A15 PtV3 in Pm-3n | HISS | theoretical band gap 0.0 eV [experiment: band gap = 0 eV (A15, a metal, no gap)]
CdHgZnTe3 in Imm2 | TASK | mean electron effective mass 0.09 electron masses
ordered LuSi0.5Ge0.5S in P-4m2 | vdW-DF-cx | density of states within about 0.4 eV of the Fermi level 0.297 states/eV per atom
Au3RhHf2 in P4mm, uniaxial [110] strain of -0.5% | HISS | volume 18 Å³ per atom
InYGe2O7 in C2, under biaxial strain of +2% in the (001) plane | r²SCAN+rVV10+SOC | energy relative to the unstrained cell 5.941 meV/atom | mean in-plane stress, positive in tension 3.543 GPa
AlCuRhSc in F-43m | r2SCAN | formation energy -0.7 eV per atom
Mg3Ni2Rh in P4/mmm | r2SCAN (remark: without LO-TO splitting) | highest zone-center phonon frequency 332 cm⁻¹
FeRuTiSc in F-43m | MACE-MPA-0 (machine-learned potential) | lowest optical phonon at the zone centre (negative if imaginary) 176.2 cm⁻¹